Simulation summary

Task: estimate the rev-vdW-DF2 on r2SCAN+rVV10 geometries result for the reaction Si-O + NH3 → Si-NH2 + H-O of one molecule with one Si-O bond in compacted amorphous SiO₂ (a single 1.63 Å bond, picked for its low product energy, between the attacked Si (bound to 4 O) and the leaving O (bound to 2 Si, bond angle 138°)) (remark: barely checked against measurements; the glass is a bond-switching model; probably about 0.2 eV too low, to judge by coupled cluster on molecules).
Answer: transition-state energy (relative to the free gas and the empty glass) 1.28 eV

Task: estimate the r2SCAN on r2SCAN+rVV10 geometries result for the reaction S-S + H2O → S-OH + H-S of one molecule with one S-S bond in vitreous GeS₂ (at one 2.05 Å bond picked for a low product, with the attacked S bonded to 2 S, and the leaving S to 1 S and 1 Ge at an angle of 98° to the bond) (remark: barely checked against measurements; a learned potential made the glass; probably about 0.2 eV too low, to judge by coupled cluster on molecules).
Answer: transition-state energy (relative to the free gas and the empty glass) 2.04 eV and activation barrier (from the molecule's lowest state beside the bond) 2.30 eV

Q: What does r2SCAN+rVV10 give for the reaction Y-O + NH3 → Y-NH2 + H-O of one molecule with one Y-O bond in amorphous Y2Si2O7 (at one 2.39 Å bond picked for a low transition state, with the attacked Y bonded to 8 O, and the leaving O to 1 Si and 2 Y at angles of 92° and 112° to the bond) (remark: barely checked against measurements; a learned potential made the glass; other bonds change too; probably about 0.2 eV too low, to judge by coupled cluster on molecules; the search is unsure in glasses with a metal)?
A: The transition-state energy (relative to the free gas and the empty glass) is 0.13 eV and the activation barrier (from the molecule's lowest state beside the bond) is 0.51 eV.

Task: estimate the HSE06-D3(BJ)//r2SCAN+rVV10 with a ωB97M-V cluster correction result for the reaction N-H* + SnCl4 → N-SnCl3* + HCl (first ligand exchange) on NH₂/NH-terminated β-Si₃N₄(0001) (6.0 and 6.0 nm⁻², respectively) (simulation cell of area 1.50 nm²) (remark: r2SCAN+rVV10 missed its lab check on barriers).
Answer: transition-state energy (relative to the separated reactants) 0.03 eV and reverse barrier (from the adsorbed products) 0.05 eV